Computed values

formula  system  theory  remark  only stable charge state within the gap of amorphous InGaZnO4 [e]
interstitial H near the interface of amorphous SiO2 on amorphous InGaZnO4 (model 2)  4.0 Å into the amorphous SiO2 from interface 2, bonded to 1 O at charge +1, bonded to 1 Si at charge -1  HSE06  one site in one model; shallow levels aren't counted; its depth differs with its charge  1
O vacancy with added F near the amorphous Al2O3/amorphous InGaZnO4 interface  a-Al2O3 side of interface 2, d = 0.4 Å  r²SCAN  one site in one model; shallow levels aren't counted  1